DFT results

According to ωB97X, AgCu3Si2Te8Zn2 (space group C2) (+0.5% biaxial strain in the (010) plane) has a calculated Eg of 5.12 eV. At the LAK level, Si5GeSn4 (space group R3m) shows a calculated Eg of 0.24 eV. At the r²SCAN-L level, Al3Au5 (space group P4/mmm) shows a calculated Eg of 0.00 eV. At the DFT-HSE06 level, AlCu2Se4Tl (space group Fmm2) shows a calculated Eg of 0.40 eV. According to AM05, Ba2Sr2Zn (space group I4/mmm) (+1.5% uniaxial strain along [100]) has a calculated Eg of 0.00 eV. At the HISS level, HfPt2Se5Te (space group P3m1) (on the lattice of VPt2Se5Te) shows a calculated Eg of 0.00 eV. At the DD-r²SCANH level, X2-O5Sc2Si shows a calculated Eg of 7.57 eV. According to CAM-B3LYP, In2S2Se (space group R-3m) has a calculated Eg of 3.27 eV. At the evGW0@r²SCAN level, BiPbRb (space group P63mc) (+1% biaxial strain in the (11-20) plane) shows a calculated Eg of 0.46 eV. At the DFT-PBEsol level, MnPb4S2Te3 (space group I4mm) (remark: doubtful: the gap is so narrow that the bands may be crossed or inverted) shows a calculated Eg of 0.10 eV. At the r²SCAN+SOC level, Y3CuSe6 (space group P-1) (+3% uniaxial strain along [001]) shows a calculated Eg of 0.00 eV. According to DFT-HSE06, Co4PdPt3 (space group P4mm) (spins ferromagnetic) has a calculated Eg of 0.00 eV. At the HSE06+D3(BJ) level, NbS3Te3W2 (space group Cm) (+1.2% biaxial strain in the (100) plane) shows a calculated Eg of 0.00 eV. According to HSE12s, ordered AlTe0.5Se0.5 (space group P-3m1) has a calculated Eg of 1.54 eV. At the DFT-HSE06 level, ordered Hf2Mo0.5W0.5Pb (space group P4/mmm) (+3% biaxial strain in the (100) plane) shows a calculated Eg of 0.00 eV. According to DFT-r2SCAN, PbPt6Ta (space group Amm2) (-0.5% biaxial strain in the (100) plane) has a calculated Eg of 0.00 eV.